DFT results

With r2SCAN meta-GGA, we obtain for the (012) surface plane of BaCa2RuO5 (barium calcium ruthenium oxide) (Immm) a γ_surf of 1.12 J m⁻².
Calculations on the (100) surface plane of GdPd3As2 (gadolinium palladium arsenide) (C2/m) with r2SCAN meta-GGA yield a γ_surf of 1.04 J m⁻².
With r2SCAN meta-GGA, we obtain for the (110) surface of Nb3Ni3C (Fd-3m) a γ_surf of 2.49 J m⁻².
Calculations on Va_Cu (q = 0) in KCu2NbSe4 (potassium copper niobium selenide) (Ama2) (Cu-rich) with r2SCAN meta-GGA yield a defect formation energy of 1.17 eV.